Computed values

compound & space group & system & functional & remark & result \\
\hline
gaseous MoF2Cl3 & - & name: trichlorodifluoromolybdenum & CCSD(T)//ωB97X-D3(BJ) & not checked against measurements; a large triples correction & first vertical ionization energy 9.66 eV \\
amorphous organosilicate dielectric (SiCOH) averaging 0.67 methyl groups per silicon atom (simulated as Si27C18O45H54) & - & reaction Si-CH3 + HF → Si-F + CH4 of one molecule with one Si-CH3 bond, mean from a sample of 3 typical bonds & r2SCAN on r2SCAN+rVV10 geometries & the same calculation in r2SCAN+rVV10 missed its lab check on reaction energies; the glass is a bond-switching model & energy of reaction (referenced to the free gas and pristine glass, with the byproduct desorbed to the gas phase, negative when favorable) -1.67 eV \\
bare rutile SnO2(110) & - & recoil ejection of O from the surface, outermost O atom with 2 O-Sn bonds to the surface, recoil along the outward surface normal, 1.29 nm² cell, 0 K & r²SCAN & - & mean length of its O-Sn bonds to the surface (before the kick) 1.98 Å; QTAIM charge of the kicked O atom prior to the kick -1.19 e; mean Bader charge on the bonded Sn neighbors before the kick 2.51 e \\
amorphous InGaZnO4 (cooled at 270 K/ps) & - & Zn atom (with a share of the trapped electrons; neighbours O at 1.96, 2.10 and 2.49 Å; nearest metal Ga at 2.60 Å; 2.11 Å from the defect) at an O vacancy holding one H (charge -1; as H on metal; the missing O was bonded to 2 In and 2 Zn; nearest metals Zn at 1.8 Å, In at 2.1 Å, Zn at 2.1 Å, In at 2.4 Å and Ga at 3.3 Å) & r²SCAN & not checked against measurements; a learned potential made the glass; it may ionize in a larger cell; metals trap two of the electrons, and in HSE06 such forms are almost never as stable as charge +1; without the cell's charged background, about 0.2 eV higher per unit of positive charge; with the core hole its sign may differ & initial-state chemical shift of the Zn 1s binding energy from its mean in the defect-free film 0.97 eV; defect-induced initial-state shift in the Zn 1s binding energy of the same atom 0.92 eV \\
amorphous SiO2 with 4.1 OH per nm² & - & B atom (in BF2; bonded to 2 F, and to O of the surface) of reacted BF3 (split into BF2 (on O) and F (on Si)), coverage 0.69 per nm² & HSE06 ΔSCF on r2SCAN+rVV10 geometries & its lab check passed, but had no case like this; one small patch, and a learned potential made the glass; the surface is metastable, as it has a lower form; other products may be lower & B 1s XPS binding energy referred to the vacuum level of the surface before adsorption and calibrated to a single measured peak 200.64 eV \\
adsorbed CH3NH2 on Ni/Si-terminated NiSi(111) & - & - & detailed balance with unit sticking on optB88-vdW//rev-vdW-DF2 & the same calculation in rev-vdW-DF2 missed its lab check on binding energies & desorption rate constant at 200 °C, log10(k/s⁻¹) 2.3; desorption rate constant at 300 °C, log10(k/s⁻¹) 4.8; desorption rate constant at 400 °C, log10(k/s⁻¹) 6.5 \\
interfacial Mg in the Cu(111)/N-TiN(111) coincidence interface (N-terminated TiN) & - & one solute per 0.66 nm² of interface, lattice-matched at 4:3 surface cells with a 30° twist, mismatch strain of -2.4% and -2.4% taken up by TiN & r²SCAN & not checked against measurements; an idealized interface, with no sites tried inside the TiN; the two sides sheared, so it depends on the coverage & E_seg,FS (solute, bulk Cu substitutional site to Cu fracture surface, negative if bound) -0.59 eV \\
NiAl(110) slab with one As atom substituted at the Al site 4.2 Å below its Al/Ni-terminated surface & - & - & rev-vdW-DF2 & - & height of As relative to the top atomic plane of the clean surface -4.17 Å; distance of As from the ideal lattice position 0.00 Å; nearest As–Ni separation 2.46 Å; nearest As–Al separation 2.92 Å; Bader charge of the arsenic atom -0.34 e; Δr_max (host atoms) 0.07 Å \\
La,Al-codoped polar orthorhombic (Pca2_1) Hf0.5Zr0.5O2 with La on 6.25% and Al on 6.25% of the cation sites and compensating vacancies on 3.12% of the O sites & - & zero pressure, single Hf14Zr14La2Al2O62 SQS realization, lowest switching path found with all atoms free to move independently, 32 f.u. & HSE06 on r2SCAN+rVV10 geometries & not checked against measurements; the polar phase is strongly distorted; the path passes a structure below both polar states & ΔE_sw (switching barrier) 7.2 meV per formula unit \\
elementary step AlHBr* + * → AlBr* + H* on Al3Ta(110) with Al termination & - & - & rev-vdW-DF2 & - & r(Al···H) of the scissile bond in the transition structure 2.34 Å; rigid-slab imaginary frequency at the first-order saddle point, given as a positive number 43 cm⁻¹; q_Bader(ads) at the TS -0.72 e; E_ZPE(TS) − E_ZPE(IS) -0.06 eV \\
Ba2Bi3 & Immm & r2SCAN structure, axes a < b < c & LAK & without dispersion, so weakly bound layers or chains may lie too far apart & areal ballistic conductance for transport normal to the (111) plane 0.290 ×10¹⁵ S/m² \\
dissociation of adsorbed H2O into adsorbed OH and H on O-precovered Mo(110) (10.7 O atoms per nm²) & - & supercell area of 1.12 nm² & optB88-vdW//rev-vdW-DF2 & the same calculation in rev-vdW-DF2 missed its lab check on clean surfaces' barriers; the layer has a lower arrangement that the search missed; counts from the reactant's rearranged layer & transition-state destabilisation relative to the clean surface, both energies referenced to the gas (positive = less stable) 0.29 eV \\
bare Si(100) p(2×2) surface with tilted dimers & - & C atom (bonded to H, O and 2 C) of intact adsorbed iPrOH, surface coverage 0.85 nm⁻² & r2SCAN on r2SCAN+rVV10 geometries & - & Q_Bader of C (ground state) 0.34 e \\
In-Ga-Zn oxide (amorphous, 2:1:1 metal atomic ratio) & - & In atom (bonded to 6 O; 3.79 Å from the defect) at an O vacancy (charge 0; the missing O was bonded to 1 In and 2 Ga; nearest metals Ga at 1.6 Å, Ga at 1.6 Å, In at 2.1 Å, Zn at 3.2 Å and In at 3.2 Å) & HSE06 on r2SCAN geometries & such values missed their lab check, which had only other elements; a learned potential made the glass & ¹¹⁵In quadrupolar coupling constant C_Q -107 MHz \\
deformation stacking fault I2 on the (0001) basal plane of a random hexagonal close-packed Ru0.667Rh0.333 alloy & - & without solute segregation & r²SCAN & this method missed its lab check & fault energy γ 371 mJ/m² \\
orthorhombic TiSi (titanium monosilicide) & Pnma, #62 & jump of one matrix titanium atom into an adjacent vacant titanium site, hop length 3.19 Å, hop vector (-0.35, 0.5, 0.26) in units of the lattice vectors a, b, c & RPBE & not checked against measurements & activation barrier for the jump 2.83 eV \\